Within PBEsol+D3(BJ), CO₂ (space group Pnma, No. 62) is found to have a calculated band gap of 6.49 eV. Within GW (G₀W₀@r²SCAN), KRbLa2O4 (space group P-6m2) is found to have a calculated band gap of 5.11 eV. Sr₂CPNIBr (space group Pm, No. 6) was studied in HSE06, where its calculated band gap equals 3.78 eV. Mg3Pd4Pb2 (space group P-3m1) was studied in HSEsol, where its calculated band gap equals 0.00 eV. Within HSEsol, ordered GeTe₀.₅S₁.₅ (space group C2, No. 5) (+0.5% uniaxial strain along [010]) is found to have a calculated band gap of 2.54 eV. Within HSE06, ordered AgCl₀.₅I₀.₅ (space group P3m1, No. 156) is found to have a calculated band gap of 1.66 eV. Pt2CoAl4 (space group P4/mmm) was studied in HSE06, where its calculated band gap equals 0.00 eV. Within r²SCAN, C₁₀H₁₀Fe (space group P2₁/c, No. 14) (at 1 GPa) is found to have a calculated band gap of 3.07 eV.